Calculated properties

DFT (r2SCAN) run on InTi2C MAX phase(10-11) surface, In-terminated, with Ti and C beneath finished: work function = 4.08 eV
DFT (r2SCAN) run on Al20Cr2La(100) surface (Fd-3m), terminated by a half-occupied layer of Al, with 2 Al beneath finished: work function = 3.99 eV
DFT (r2SCAN) run on In6Y11Ge4(101) surface (I4/mmm), Y-terminated, with Ge beneath finished: work function = 3.39 eV
DFT (r2SCAN) run on Pd3SrO4(111) surface (Pm-3n), Sr-terminated, with Pd3O4 beneath finished: work function = 2.89 eV
DFT (r2SCAN) run on NiTaGe(210) surface (Pnma), Ge-terminated, with Ta beneath finished: work function = 4.60 eV
DFT (r2SCAN) run on Y5LaS6(001) surface (C2/m), terminated by 3 S, with 3 Y beneath finished: work function = 5.30 eV
DFT (r2SCAN) run on ZrCu (P21/m), (001) surface, ending in Zr over Cu finished: work function = 3.49 eV
DFT (r2SCAN) run on Sn2Co2Th(100) surface (P4/nmm), Sn2Co2Th-terminated, with Sn2Co2Th beneath finished: work function = 4.18 eV
DFT (r2SCAN) run on Y6Ir2O (P21/c), (010) surface, ending in 2 Y over Ir finished: work function = 2.87 eV
DFT (r2SCAN) run on AlZnNb(101) surface (Imma), Nb-terminated, with Zn beneath finished: work function = 3.93 eV
DFT (r2SCAN) run on CoNi2Se4(001) surface (C2/m), terminated by a half-occupied layer of Ni, with Se beneath finished: work function = 5.26 eV
DFT (r2SCAN) run on Al3Ga2Ba3(10-11) surface (P63/mmc), terminated by a half-occupied layer of Al, with Ba beneath finished: work function = 2.06 eV